Calculations on one H substituting for O in amorphous In-Ga-Zn oxide (In:Ga:Zn = 1:1:4) (total charge +1, r(H–Zn)₁ = 1.70 Å, r(H–Zn)₂ = 1.79 Å, r(H···O) = 2.73 Å to the nearest O) with DFT (r2SCAN) (remark: a learned potential made the glass; this method's wavenumbers just missed their lab check) yield a highest harmonic wavenumber of H of 1295 cm-1 and a Bader charge of H of -0.45 e.

Calculations on V_O filled by one H in low-density amorphous InGaZnO4 (mass density 5.24 g/cm³) (H bound to Ga/Zn at 1.67/1.89 Å, q = +1, no O closer to H than the one at 2.70 Å) with DFT (r2SCAN) (remark: a learned potential made the glass; this method's wavenumbers just missed their lab check) yield a highest harmonic wavenumber of H of 1492 cm-1 and a Bader charge of H of -0.47 e.

With DFT (r2SCAN), we obtain for one H substituting for O in amorphous In-Ga-Zn oxide (In:Ga:Zn = 1:3:6) (total charge -1, r(H–Zn)₁ = 1.62 Å, r(H–Zn)₂ = 1.69 Å, r(H···O) = 2.41 Å to the nearest O) (remark: a learned potential made the glass; this method's wavenumbers just missed their lab check) a highest harmonic wavenumber of H of 1766 cm-1 and a Bader charge of H of -0.43 e.

With DFT (r2SCAN), we obtain for amorphous gallium zinc oxide (Ga:Zn = 1:5 in atomic ratio) with interstitial hydrogen (total charge -1, r(H–Zn)₁ = 1.61 Å, r(H–Zn)₂ = 1.67 Å, r(H···O) = 2.75 Å to the nearest O) (remark: a learned potential made the glass; this method's wavenumbers just missed their lab check) a highest harmonic wavenumber of H of 1669 cm-1 and a Bader charge of H of -0.39 e.